{"compound": "Si2GeSn(11-20)", "space_group": "R3m", "system": "film thickness: 8.2 Å, termination: H", "method": "r2SCAN", "remark": "doubtful: it includes the strain energy of another functional's geometry", "E_surf with the bulk solid and H2 molecules as reference states [J/m²]": 0.198}
{"compound": "ScBC(11-20)", "space_group": "P63/mmc", "system": "slab thickness = 8.7 Å", "method": "LDA", "remark": "doubtful: it includes the strain energy of another functional's geometry", "specific surface energy [J/m²]": 2.99}
{"compound": "GaAl6As7", "space_group": "Cm", "system": "Pb-on-Al substitution (site 5 of 6), sublattice concentration 1/18", "method": "PBE", "remark": "doubtful", "total magnetization of the cell [Bohr magnetons]": 0.250, "maximum site-projected spin moment [Bohr magnetons]": 0.028}
{"compound": "α-Rh2O3", "system": "neutral O vacancy, 40-atom host supercell, Rh-rich regime", "method": "PBE", "defect formation energy [eV]": 1.54}